| Formula | Space group | System | Theory | Result |
|---|---|---|---|---|
| ordered Ga0.5Al0.5S | C2/c | - | DFT (r2SCAN) | bulk modulus 18 GPa |
| O9RaSi4 | P321 | - | hybrid DFT (HSE06) | calculated least direct gap 6.29 eV; density 4.77 g/cm³; energy above competing phases 52 meV/atom |
| C3Nb2Zr | P63/mmc | - | DFT (r2SCAN) | density 7.21 g/cm³; energy above competing phases 103 meV/atom; cohesive energy 7.58 eV/atom; states at Fermi level 0.29 per eV per atom |
| C4MoSc2V | R-3m | - | DFT (r2SCAN) | volume 10.9 Å³/atom |
| NbNiO6V | C2/m | - | HSE06, on the structure from r2SCAN | electronic permittivity 5.46 |
| As3Cd3GeHg3RbS12 | R3 | - | DFT (r2SCAN) | calculated band gap 1.99 eV |
| Ba2WO5 | P4mm | - | DFT (r2SCAN) | electronic permittivity 3.62; lowest optical vibration at Γ 57 cm⁻¹; highest vibration at Γ, with the longitudinal shift 858 cm⁻¹; mean frequency of the polar vibrations 125 cm⁻¹ |
| zinc tantalate | P42/mnm | temperature: 300, mass of: Ta, mass: 121.8 | Boltzmann equation in PET-MAD, on a structure that the potential relaxed and DFT didn't, with Ta's mass set to 121.8 | mean lattice thermal conductivity at 300 K by the Boltzmann equation in a learned potential, with one element's mass changed 3.79 W/(m K); lattice thermal conductivity in its best direction at 300 K by the Boltzmann equation in a learned potential, with one element's mass changed 4.10 W/(m K); lattice thermal conductivity in its worst direction at 300 K by the Boltzmann equation in a learned potential, with one element's mass changed 3.18 W/(m K); ratio of the best direction's lattice thermal conductivity to the worst's at 300 K by the Boltzmann equation in a learned potential, with one element's mass changed 1.29; mean lattice thermal conductivity with one isotope of each element at 300 K by the Boltzmann equation in a learned potential, with one element's mass changed 3.80 W/(m K); mean width of the phonons, as a share of their frequency, at 300 K by the Boltzmann equation in a learned potential, with one element's mass changed 5.90 % |